Simulation summary

Q: What does DFT-r2SCAN give for YPt4Ga (Cmcm)?
A: The per-atom electron population of the occupied Y(4d) states is 2.0, the Y 4d-band center vs. E_F (occupied states) is -3.24 eV, the per-atom electron population of the occupied Pt(5d) states is 9.0, the Pt 5d-band center vs. E_F (occupied states) is -3.30 eV, the per-atom electron population of the occupied Ga(4s) states is 1.2 and the Ga 4s-band center vs. E_F (occupied states) is -7.52 eV.

Q: What does DFT-r2SCAN give for Yb6RuO12 (R-3)?
A: The per-atom electron population of the occupied Yb(5d) states is 1.2, the Yb 5d-band center vs. E_F (occupied states) is -3.11 eV, the per-atom electron population of the occupied Yb(4f) states is 13, the Yb 4f-band center vs. E_F (occupied states) is -1.57 eV, the per-atom electron population of the occupied Ru(4d) states is 5.5 and the Ru 4d-band center vs. E_F (occupied states) is -3.98 eV.

Q: What does DFT-r2SCAN give for V12AuGa3 (Pmmm)?
A: The per-atom electron population of the occupied V(3d) states is 4.0, the V 3d-band center vs. E_F (occupied states) is -1.52 eV, the per-atom electron population of the occupied Au(5d) states is 9.4, the Au 5d-band center vs. E_F (occupied states) is -6.08 eV, the per-atom electron population of the occupied Ga(4s) states is 1.2 and the Ga 4s-band center vs. E_F (occupied states) is -7.29 eV.

Task: estimate the r²SCAN+rVV10 result for Y3GaS (P21/m).
Answer: per-atom electron population of the occupied Y(4d) states 2.0, Y 4d-band center vs. E_F (occupied states) -2.19 eV, per-atom electron population of the occupied Ga(4s) states 1.2, Ga 4s-band center vs. E_F (occupied states) -6.22 eV, per-atom electron population of the occupied Ga(4p) states 2.6 and Ga 4p-band center vs. E_F (occupied states) -1.57 eV